Computed values

Within PBEsol ΔSCF on r2SCAN+rVV10 geometries, an O atom (in C11H10Co2O5; bonded to C; one of 5 alike) of the adsorbed product of the step CCTBA → CO* + C11H10Co2O5* (CCTBA dissociates at its Co-C bond) on clean Al(111) surface (at a coverage of 0.91/nm²) (remark: not checked against measurements; the product may have lower forms) is found to have a ΔEB(O 1s) + Φ(adsorbate-free surface), relative to gaseous Co2(CO)6(HC≡CtBu), O bonded to C of -2.49 eV. Within r2SCAN ΔSCF, the O atom (of those within 4 Å) whose 1s level changes most at interstitial H (charge -1) in a-In–Ga–Zn–O with cation ratio In:Ga:Zn = 5:1:3 (remark: not checked against measurements; a learned potential made the glass; without the cell's charged background, about 0.2 eV higher per unit of positive charge; some sites include a lasting rearrangement of the glass; most sites probably have a lower form) is found to have a mean O 1s binding energy of 24 sites minus that of all O atoms in the defect-free film of -0.38 eV, a lowest O 1s core-level shift among 24 sites, relative to the mean O 1s binding energy of the defect-free film of -0.94 eV, a XPS binding-energy shift of O 1s from the oxygen average in the defect-free film (highest value among 24 sites) of 0.43 eV, a chemical shift of the O 1s binding energy with respect to its average in the defect-free film, averaged over the 3 O atoms bound to 2 In and 1 Zn of -0.66 eV, a chemical shift of the O 1s binding energy with respect to its average in the defect-free film, averaged over the 5 O atoms bound to 2 In and 2 Zn of -0.50 eV and a chemical shift of the O 1s binding energy with respect to its average in the defect-free film, averaged over the 3 O atoms bound to 3 In and 1 Zn of -0.68 eV. An O atom (in C4H11O3Si; bonded to C and Si) of the adsorbed product of the step O-Si(OEt)3* + H2O → O-Si(OH)(OEt)2* + EtOH (earlier: Si(OEt)4 binds at O-H and loses OEt as EtOH) on amorphous InGaZnO₄ surface at a coverage of 6.9 OH per nm² (at a coverage of 0.86/nm²) was studied in HSE06 ΔSCF on r2SCAN+rVV10 geometries (remark: not checked against measurements; one small patch, and a learned potential made the glass; the surface is metastable, as it has a lower form; the product may have lower forms), where its O 1s XPS chemical shift with respect to gaseous tetraethyl orthosilicate (O bonded to C and Si) equals -1.10 eV. Within HSE06 ΔSCF, an O atom (bonded to 1 Zn at 2.02 Å, 1 Ga at 2.13 Å and 2 In at 2.14 to 2.25 Å; 5.0 Å from the defect's centre; 2.4 Å into the amorphous InGa3Zn2O8 from the interface) at an O vacancy (charge 0; 2.0 Å into the amorphous HfO2 from the interface) in a stack of amorphous HfO2 on amorphous InGa3Zn2O8 (remark: atoms' shifts narrowly missed their lab check; one small model of the interface; this charge may be bound only by the small cell) is found to have an O 1s BE shift vs. the same atom without the defect of -0.13 eV. Within HSE06 ΔSCF on r2SCAN geometries, an Al-for-Hf substitution next to a La-for-Zr substitution in HfZrO₄ (HZO) (Pc) (polar orthorhombic phase, Hf and Zr in alternate (001) planes, charge -2, atom: O with 1 Al at 1.82 Å, 1 Hf at 2.04 Å and 1 La at 2.43 Å, 1.8 Å from the defect) (remark: such values missed their lab check) is found to have an O 1s XPS chemical shift vs. the equivalent site in the defect-free crystal of -0.69 eV and a ΔEB(O 1s) relative to the perfect-crystal O site average of -0.93 eV. Within PBEsol ΔSCF on r2SCAN geometries, an O atom (bonded to 1 Si at 1.59 Å and 1 Ti at 1.88 Å with an angle of 148°; 3.2 Å from the defect's centre; 2.1 Å into the amorphous SiO2 from the electrode's outer plane) at O on N's site (in the electrode's outer plane) in a stack of TiN(001)/amorphous SiO₂/TiN(001) with an excess of 1.7 O atoms nm⁻² (remark: atoms' shifts narrowly missed their lab check; one small model of the interface) is found to have an O 1s BE shift vs. the same atom without the defect of 0.07 eV, an initial-state term of ΔEB(O 1s) relative to the same atom in the defect-free model of 0.06 eV and a final-state term of ΔEB(O 1s) relative to the same atom in the defect-free model of 0.01 eV. Within r2SCAN ΔSCF, a C-for-O substitution next to a Nb-for-Hf substitution in m-hafnium oxide (charge +3, on the O site with 3 Hf at 2.04 to 2.14 Å, atom: O with 1 C at 1.50 Å, 1 Nb at 2.12 Å and 2 Hf at 2.33 to 2.51 Å, 1.5 Å from the defect) (remark: such values missed their lab check) is found to have an O 1s XPS chemical shift vs. the equivalent site in the defect-free crystal of 2.30 eV, a ΔEB(O 1s) relative to the perfect-crystal O site average of 2.06 eV, an initial-state contribution to the O 1s core-level shift relative to the same site in the perfect crystal of 2.48 eV and a ΔEB(O 1s) due to final-state effects (vs. the same site in the pristine host) of -0.18 eV. An O atom (bonded to 4 Zr at 2.08 to 2.40 Å; 2.6 Å from the defect's centre; 6.0 Å into the amorphous ZrO2 from the interface) at an O vacancy (charge +2; 5.7 Å into the amorphous ZrO2 from the interface) in a stack of non-crystalline ZrO₂ layer over a non-crystalline Al₂O₃ underlayer was studied in r2SCAN ΔSCF on HSE06 geometries (remark: atoms' shifts narrowly missed their lab check; one small model of the interface; includes a wider rearrangement of the stack), where its O 1s BE shift vs. the same atom without the defect equals -0.14 eV. An O atom (bonded to 3 Hf at 2.10 to 2.19 Å; 2.4 Å from the defect's centre; 2.0 Å into the amorphous HfO2 from the interface) at an O vacancy (charge +2; 3.3 Å into the amorphous HfO2 from the interface) in a stack of non-crystalline HfO₂ layer over a non-crystalline InGaZnO₄ underlayer was studied in HSE06 ΔSCF (remark: atoms' shifts narrowly missed their lab check; one small model of the interface), where its ΔBE(O 1s) vs. the interior mean of defect-free amorphous HfO₂ equals 0.68 eV. An O atom (neighbours Ga at 1.84 Å (which has 4 O), Ga at 1.89 Å (4 O), Zn at 2.01 Å (5 O)) in a-In–Ga–Zn–O with cation ratio In:Ga:Zn = 1:3:6 (defect-free quenched configuration #5) was studied in LAK ΔSCF on r2SCAN geometries (remark: not checked against measurements; a learned potential made the glass), where its XPS chemical shift ΔEb of the O 1s level relative to its mean in the defect-free film equals 0.37 eV. An O atom (neighbours In at 2.12 Å (which has 5 O), In at 2.13 Å (5 O), In at 2.16 Å (4 O); 2.64 Å from the defect) at interstitial H (charge -1; as H on metal; nearest metals In at 1.9 Å, In at 2.0 Å, In at 2.8 Å, In at 3.0 Å and In at 3.3 Å) in amorphous In2O3 was studied in r2SCAN ΔSCF (remark: not checked against measurements; a learned potential made the glass; usually not the lowest form at this charge; without the cell's charged background, about 0.2 eV higher per unit of positive charge), where its XPS chemical shift ΔEb of the O 1s level relative to its mean in the defect-free film equals -0.60 eV. Within r2SCAN ΔSCF, the O atom (of those within 4 Å) whose 1s level changes most at an O vacancy holding one H (charge +1) in a-In–Ga–Zn–O with cation ratio In:Ga:Zn = 4:1:1 (remark: not checked against measurements; a learned potential made the glass; without the cell's charged background, about 0.2 eV higher per unit of positive charge; some sites include a lasting rearrangement of the glass) is found to have an O 1s XPS binding-energy shift from the element's average in the defect-free film (mean over the 4 sites 4-fold coordinated by In) of 0.18 eV. An O atom (bonded to 3 Zr at 2.06 to 2.35 Å; 2.5 Å from the defect's centre; 3.8 Å into the amorphous Hf0.5Zr0.5O2 from the SiO2/Hf0.5Zr0.5O2 interface nearest the channel's lower face) at an O vacancy (charge +2; 2.8 Å into the amorphous Hf0.5Zr0.5O2 from the SiO2/Hf0.5Zr0.5O2 interface nearest the channel's lower face) in a stack of Hf₀.₅Zr₀.₅O₂/SiO₂/Si(001) was studied in r2SCAN ΔSCF on HSE06 geometries (remark: atoms' shifts narrowly missed their lab check; one small model of the interface; atoms move off their sites; the defect has rebonded away from its first site; a final state kept from drawing electrons into an empty level; without the defect, a final state kept from drawing electrons into an empty level), where its O 1s BE shift vs. the same atom without the defect equals 0.22 eV. An O atom (bonded to 1 H at 0.96 Å and 1 Si at 1.65 Å with an angle of 115°; bonded to the added H; 1.3 Å into the amorphous SiO2 from the interface) at interstitial H (charge +1; 2.1 Å into the amorphous SiO2 from the interface) in a stack of Hf₀.₅Zr₀.₅O₂ (orthorhombic, (100) orientation) on SiO₂ (amorphous) was studied in r2SCAN ΔSCF on HSE06 geometries (remark: atoms' shifts narrowly missed their lab check; one small model of the interface; the alloy is an ordered stand-in), where its O 1s BE shift vs. the same atom without the defect equals 2.50 eV. An O atom (neighbours Ga at 1.79 Å (which has 4 O), Zn at 1.94 Å (5 O), Ga at 1.97 Å (6 O)) in amorphous Ga-Zn-O with Ga:Zn = 5:1 (defect-free quenched configuration #3) was studied in r2SCAN ΔSCF (remark: not checked against measurements; a learned potential made the glass), where its XPS chemical shift ΔEb of the O 1s level relative to its mean in the defect-free film equals -0.30 eV. An O atom (bonded to 1 H at 0.98 Å, 2 Al at 1.97 to 2.08 Å and 1 Ga at 1.98 Å; bonded to the added H; 0.8 Å into the amorphous Al2O3 from the interface at the Ga face (0001) of GaN) at an O vacancy with added 2 H (charge +2; 0.9 Å into the amorphous Al2O3 from the interface at the Ga face (0001) of GaN) in a stack of Al2O3 on GaN(0001) was studied in HSE06 ΔSCF (remark: atoms' shifts narrowly missed their lab check; one small model of the interface; the glass has partly ordered), where its ΔBE(O 1s) vs. the interior mean of defect-free amorphous Al₂O₃ equals 2.48 eV. Within PBEsol ΔSCF on r2SCAN geometries, a La-for-Zr substitution next to a Si-for-Zr substitution in monoclinic zirconia (charge -1, atom: O with 1 Si at 1.67 Å, 1 Zr at 2.15 Å and 1 La at 2.39 Å, 1.7 Å from the defect) (remark: such values missed their lab check) is found to have an O 1s XPS chemical shift vs. the equivalent site in the defect-free crystal of 0.49 eV and a ΔEB(O 1s) relative to the perfect-crystal O site average of 0.27 eV. An O atom (bonded to 3 Hf at 1.97 to 2.08 Å; 3.0 Å from the defect's centre; 0.6 Å into the amorphous HfO2 from the SiO2/HfO2 interface nearest the channel's upper face) at an O vacancy (charge +2; 1.6 Å into the amorphous HfO2 from the SiO2/HfO2 interface nearest the channel's upper face) in a stack of HfO₂/SiO₂/Si(001) was studied in HSE06 ΔSCF (remark: atoms' shifts narrowly missed their lab check; one small model of the interface; includes a wider rearrangement of the stack; atoms move off their sites; the defect has rebonded away from its first site; a final state kept from drawing electrons into an empty level; not converged with the cell's size), where its O 1s BE shift vs. the same atom without the defect equals 0.00 eV. Within r2SCAN ΔSCF, an O atom (neighbours Ga at 1.83 Å (which has 4 O), In at 2.07 Å (6 O), In at 2.19 Å (5 O)) in a-In–Ga–Zn–O with cation ratio In:Ga:Zn = 2:3:1 (defect-free quenched configuration #6) (remark: not checked against measurements; a learned potential made the glass) is found to have a XPS chemical shift ΔEb of the O 1s level relative to its mean in the defect-free film of -0.02 eV. Within HSE06 ΔSCF, an O atom (bonded to 3 Al at 1.78 to 1.84 Å; 2.5 Å from the defect's centre; 5.3 Å into the amorphous Al2O3 from the interface) at an O vacancy (charge 0; 5.2 Å into the amorphous Al2O3 from the interface) in a stack of amorphous Al2O3 on amorphous SiO2 (remark: atoms' shifts narrowly missed their lab check; one small model of the interface) is found to have an O 1s BE shift vs. the same atom without the defect of -0.31 eV. Within PBEsol ΔSCF on r2SCAN+rVV10 geometries, an O atom (bonded to C, and to Co of the surface; one of 2 alike) of intact adsorbed tricarbonyl(1,3-cyclohexadiene)ruthenium on bare Co(0001) (coverage 1.19 per nm²) (remark: not checked against measurements) is found to have a core-level O 1s binding-energy shift (relative to O bonded to C in gaseous Ru(chd)(CO)3, after adding the adsorbate-free surface's work function) of -3.16 eV. Within r2SCAN ΔSCF on HSE06+D3(BJ) geometries, an O atom (bonded to 3 Hf at 2.08 to 2.21 Å; 3.9 Å from the defect's centre; 2.8 Å into the amorphous HfO2 from the interface) at an O vacancy (charge 0; 1.5 Å into the amorphous HfO2 from the interface) in a stack of amorphous HfO₂ on single-layer WSe₂ (remark: atoms' shifts narrowly missed their lab check; one small model of the interface) is found to have an O 1s BE shift vs. the same atom without the defect of -0.11 eV. An O atom (bonded to C and Hf; accepting an H bond from N; one of 4 alike) of intact adsorbed Hf(OMe)4 on β-Si3N4(0001) with 6.0 F and 6.0 NH per nm² (coverage 0.67 per nm²) was studied in HSE06 ΔSCF on r2SCAN+rVV10 geometries (remark: not checked against measurements; at best metastable, as a reacted form is lower), where its O 1s core-level shift with respect to O bound to C and Hf in gaseous hafnium tetramethoxide equals -0.58 eV. Within r2SCAN ΔSCF on HSE06 geometries, an O atom (bonded to 2 Al at 1.69 Å with an angle of 123°; 2.5 Å into the amorphous Al2O3 from the interface) in a stack of Al2O3 on Ga-terminated GaSb(001) (remark: atoms' shifts narrowly missed their lab check; one small model of the interface) is found to have an O 1s binding energy shift relative to the average inside the amorphous Al₂O₃ of -2.00 eV. A surface O atom (bonded to 3 La, and to Al of the adsorbate; 0.8 Å below the adsorbate-free surface's top heavy atom) beside the adsorbed product of the step O-AlEt2* + H2O → O-AlEt(OH)* + C2H6 (earlier: AlEt3 monomer binds at O-H and loses Et as C2H6) on hydroxylated hexagonal La2O3(0001), with 10.0 OH per nm² (coverage 0.83 per nm²) was studied in HSE06 ΔSCF on r2SCAN+rVV10 geometries (remark: its lab check passed, but had no case like this; one of several forms of this termination; the surface is metastable, as it has a lower form; the substrate's O line converged slowly; the product may have lower forms; a little less sure, as it converged slowly), where its O 1s chemical shift referenced to the substrate's own O 1s line equals 0.83 eV. An O atom (neighbours In at 2.10 Å (which has 5 O), In at 2.13 Å (6 O), In at 2.14 Å (5 O); 2.3 Å from the defect) at interstitial H (charge -1; as H on metal; nearest metals Ga at 1.6 Å, In at 2.3 Å, In at 3.0 Å, Ga at 3.4 Å and In at 3.5 Å) in amorphous In-Ga-O with In:Ga = 3:1 was studied in HSE06 ΔSCF on r2SCAN geometries (remark: not checked against measurements; a learned potential made the glass; usually not the lowest form at this charge; includes a lasting rearrangement of the glass; without the cell's charged background, about 0.2 eV higher per unit of positive charge), where its XPS chemical shift ΔEb of the O 1s level relative to its mean in the defect-free film equals -1.01 eV. Within r2SCAN ΔSCF on HSE06+D3(BJ) geometries, an O atom (bonded to 2 Hf at 1.97 to 1.98 Å with an angle of 102°; 0.0 Å from the defect's centre; 1.2 Å into the amorphous HfO2 from the interface) at an O dangling bond (backed by two Hf) (charge -1; 1.2 Å into the amorphous HfO2 from the interface) in a stack of amorphous HfO₂ on single-layer MoS₂ (remark: atoms' shifts narrowly missed their lab check; one small model of the interface) is found to have an O 1s BE shift vs. the same atom without the defect of -2.62 eV. An O atom (neighbours Zn at 2.02 Å (which has 4 O), Zn at 2.03 Å (4 O), In at 2.20 Å (5 O), In at 2.24 Å (6 O)) in amorphous In-Zn oxide (In:Zn = 1:3) (defect-free, quenched sample 6) was studied in LAK ΔSCF on r2SCAN geometries (remark: not checked against measurements; a learned potential made the glass), where its XPS chemical shift ΔEb of the O 1s level relative to its mean in the defect-free film equals -0.13 eV. Within LAK ΔSCF on r2SCAN geometries, an O atom (bonded to 1 Ti at 1.92 Å and 2 Zr at 2.02 to 2.27 Å; 2.8 Å from the defect's centre; 2.1 Å into the monoclinic ZrO2(010) from the electrode's outer plane) at C on N's site (in the electrode's outer plane) in a stack of TiN(001)/monoclinic ZrO₂(010)/TiN(001) capacitor with excess oxygen (5.5 atoms/nm²) (remark: atoms' shifts narrowly missed their lab check; one small model of the interface) is found to have an O 1s BE shift vs. the same atom without the defect of -0.07 eV. Within r2SCAN ΔSCF, an O atom (bonded to 1 Si at 1.72 Å and 2 Al at 1.84 Å; bonded to the added Si; 3.9 Å into the amorphous Al2O3 from the electrode's outer plane) at Si on Al's site (2.9 Å into the amorphous Al2O3 from the electrode's outer plane) in a stack of TaN(001)/amorphous Al₂O₃/TaN(001) with an excess of 4.8 O atoms nm⁻² (remark: atoms' shifts narrowly missed their lab check; one small model of the interface; the stack has a lower, rebuilt form; the shift's zero is unsure by a few tenths of an eV) is found to have a ΔEB(O 1s) relative to the mean EB 3 to 5.5 Å from the metal in amorphous Al₂O₃ without the defect of 1.34 eV. An O atom (bonded to 2 Si at 1.62 Å with an angle of 131°; 3.7 Å from the defect's centre; 2.9 Å into the amorphous SiO2 from the interface) at a Si dangling bond (backed by three Si, a model of the Pb1 centre) with added F (charge 0; at the interface) in a stack of Si(001)–SiO₂ interface was studied in HSE06 ΔSCF (remark: atoms' shifts narrowly missed their lab check; one small model of the interface), where its O 1s BE shift vs. the same atom without the defect equals -0.09 eV. Within HSE06 ΔSCF on r2SCAN geometries, F on O's site next to a vacancy of Ti in rutile TiO2 (P42/mnm) (charge -3, atom: O with 2 Ti at 1.81 to 1.82 Å, 2.0 Å from the defect) (remark: such values missed their lab check) is found to have an O 1s core-electron binding energy shift (ΔCEBE) relative to the pristine lattice of -0.28 eV.